Simulation summary

At the PBEsol level, the (0001) surface of manganese metal (space group P6$_{3}$/mmc) (9.9 Å film) shows an electron work function of 5.2 eV. Experiment gives Mn (I-43m) a work function of 3.83 eV (recommended value).
According to PBEsol, the (1 1 0) surface of Ag$_{6}$ZnSn$_{2}$ (space group Immm) (8.5 Å film) has an electron work function of 4.3 eV.
At the r²SCAN level, the (0 1 0) surface of LaCo$_{2}$Zn$_{5}$ (space group Immm) (7.2 Å film) shows an electron work function of 4.1 eV.
At the HSE06 level, the (1 1 0) surface of Sc$_{5}$As$_{4}$Se (space group I4/m) (18.1 Å film) shows an electron work function of 3.6 eV.
At the r²SCAN level, the (100) surface of CaIrB (space group C2/m) (7.0 Å film) shows an electron work function of 4.0 eV.
According to PBEsol, the (11$\bar{2}$0) surface of FePt$_{3}$Ni$_{3}$ (space group R3m) (6.6 Å film) (remark: doubtful: the cell isn't fully relaxed) has an electron work function of 4.9 eV.
According to MS-PBEl, the (1 0 0) surface of Ti$_{3}$B$_{4}$ (space group Immm) (4.5 Å film) has an electron work function of 3.8 eV.
According to LDA, the (1 1 0) surface of Zr$_{2}$Ni$_{2}$GaSb (space group I$\bar{4}$2d) (10.5 Å film) has an electron work function of 4.1 eV.
According to PBEsol, a (11$\bar{2}$0)-oriented slab of NiAuSnSb (about 10 Å thick (on the ordered crystal's own axes), with Ge for the outermost Sn) has an electron work function of 4.7 eV.
At the BEEF-vdW level, the (010) surface of VNiSi (space group Pnma) (5.3 Å film) (remark: doubtful) shows an electron work function of 4.8 eV.
At the MGGAC level, the (10$\bar{1}$0) surface of La$_{2}$Ir (space group P$\bar{3}$m1) (10.9 Å film) shows an electron work function of 2.5 eV.
At the vdW-DF-cx level, a (100)-oriented slab of IrNi$_{4}$ (about 8 Å thick ({310} on the underlying cubic axes), with Pt for the outermost Ni) shows an electron work function of 5.0 eV.